First-principles data

compound	symmetry	system	functional	theoretical band gap [eV]
MgZr3N	Pmmm, no. 47	uniaxial strain ε = -2.4% along [100]	DFT-PBEsol	0.00
Ag2Sn3	P-3m1, no. 164	-	DFT-PBEsol	0.00
FeCo2In2Ga2	Fmmm	-	HISS	0.00
BeGaAlSe4	I-4, no. 82	+1.6% biaxial strain parallel to (001), zero out-of-plane strain	B3LYP+SOC	2.60
Sn3PbGe8	Cm	-	DFT-HSE06	0.00
CrTiHfN3	Imm2, no. 44	-	WC	0.00
Ga2Al2N3P	P3m1, no. 156	uniaxial strain ε = +1.6% along [1-100]	DFT-PBEsol	0.00
Al4NP2Sb	P-4m2	+1.6% biaxial strain in the (110) plane, other dimensions held	DFT-HSE06	0.77